Calculated properties

Crystal  System  Method  Remark  Harmonic vibrational frequency (intensity-weighted average) [1/cm]
dimerized Si(100) slab (2×1 reconstruction, one terminal H per dimer atom)  band of the Si-H stretch of SiH bonded to three Si (2 modes per cell) at the reacting site after the step Si-H* + RuCp2 → Si-Ru(C5H5)* + CpH, simulation cell of 1.2 nm²  rev-vdW-DF2  the product may have lower forms  2062